{"compound": "Cu2NiSiO5", "space_group": "C2/m", "system": "neutral O monovacancy (site 1 of 4), 36-atom supercell", "method": "DFT (PBEsol)", "remark": "doubtful: the moment doesn't fit the electron count, so bands are partly filled on this k-mesh", "density of states within about 0.4 eV of the Fermi level [states/eV per atom]": 0.359, "spin polarisation near the Fermi level [%]": -9.81, "net spin moment of the cell [μB]": 9.761, "largest spin moment on one atom [μB]": 1.552}
{"compound": "Cs2NaVCl6", "space_group": "Fm-3m", "method": "DFT-LDA", "density of states within about 0.4 eV of the Fermi level [states/eV per atom]": 0.411, "spin polarisation near the Fermi level [%]": 100, "largest spin moment on one atom [μB]": 1.696}
{"compound": "SbFeO2F2", "space_group": "C2/c", "system": "Ti on the Sb site, 1/6 substitution", "method": "DFT (PBEsol)", "substitution energy [eV]": -3.54}
{"compound": "CaCr2Se4", "space_group": "P2/m", "system": "Mn substituting for Cr (site 2 of 2), 1 in 8", "method": "r2SCAN meta-GGA", "net spin moment of the cell [μB]": 25.02, "largest spin moment on one atom [μB]": 4.024}